DFT results

At the r2SCAN+rVV10 level, CdPb2Br6 (space group P-3) shows a net spin moment of 0.00 μB per atom. In the lab, NbLiO3 (R3c) shows a bulk modulus of 112 GPa. At the DFT (r2SCAN) level, NbLiO3 (space group Pnma) shows an incompressibility of 79 GPa. According to DFT (r2SCAN), rocksaline MoMgN2 has an elongation of the Wulff shape of 1, a particle flatness (Wulff model) of 1.01, a fractional area of the dominant set of symmetry-equivalent faces on the Wulff polyhedron of 37 %, an area-weighted mean surface energy from the Wulff construction of 2.70 J m⁻², a formation energy of a 5 nm nanoparticle of -0.861 eV per atom and a sphericity Ψ of the equilibrium particle shape of 0.95. At the DFT (r2SCAN) level, Ta8Zr12C20N (space group R3m) (no spin) shows a cell volume per atom of 12.1 Å3/atom.